Simulation summary

| Compound | Space group | Theory | Width of the hyperbolic region [eV] | Average interband ε₂ between 800 and 2500 nm |
|---|---|---|---|---|
| CaInPd | P-62m | DFT (r2SCAN) | 0.00 | 37 |